First-principles data

With r2SCAN+rVV10, we obtain for an isolated Rh adatom on H-terminated Si(100)-(2×1) (one H per dimer atom) (remark: this method missed its lab check on metal adatoms; one such structure, met by chance) an adsorption energy from the free atom, once it has entered or rearranged the surface of -4.773 eV.
With r2SCAN+rVV10, we obtain for an isolated Al adatom at an Bi-alloyed B-type step edge on Al(111) (Bi in alternate edge sites) (remark: this method missed its lab check on metal adatoms; the added element's arrangement is assumed; one such structure, met by chance) an adsorption energy from the free atom, once it has entered or rearranged the surface of -4.284 eV.